Calculated properties

hexagonal Ba2GeSnZn2 in P-6m2
functional: r2SCAN
density of states N(E) averaged over approximately E_F ± 0.4 eV: 0.296 states/eV per atom

orthorhombic Co3PtSi2 in Pmc21
functional: MACE-MPA-0 (machine-learned potential)
volume: 11.7 Å^3/atom

cubic Cs2F6FeRb(110) in Fm-3m, 9.7 Å slab
functional: PBEsol
surface energy σ: 0.30 J/m^2

Mo3B2 in P4/mbm, Ge substituting for Mo (6-fold site), 4.17% Ge
functional: HSE03
density of states N(E) averaged over approximately E_F ± 0.4 eV: 0.420 states/eV per atom

monoclinic C5Hf3Ta2 in C2/m, neutral hafnium-site vacancy (site 1 of 2), 30-atom cell, chemical potentials of the pure elements
functional: MS1
remark: doubtful: it includes the strain energy of another functional's geometry
energy of formation: 6.41 eV

hexagonal CsLa2O4Rb(11-20) in P-6m2, 5.6 Å slab
functional: r2SCAN+D4
electron affinity: 0.75 eV

La5Ag2In in I4/mcm, neutral Ag-on-La antisite (14-fold site), 32-atom cell
functional: mTASK
density of states N(E) averaged over approximately E_F ± 0.4 eV: 0.907 states/eV per atom

Pt5AgSi in P4/mmm
functional: optB88-vdW
density of states N(E) averaged over approximately E_F ± 0.4 eV: 0.730 states/eV per atom

orthorhombic O6PbSnTi2 in Amm2
functional: N12
volume: 13.4 Å^3/atom

Ta2N in P-31m, Ba substituting for Ta, 1 in 18
functional: r2SCAN
density of states N(E) averaged over approximately E_F ± 0.4 eV: 0.340 states/eV per atom

trigonal GaHPRb(11-20) in P3m1, 7.9 Å slab
functional: LDA
electron affinity: 2.22 eV

rhombohedral AsCuGeTe in R3m, substitutional silicon impurity at the arsenic site, 1 out of 7
functional: PBEsol
density of states N(E) averaged over approximately E_F ± 0.4 eV: 0.277 states/eV per atom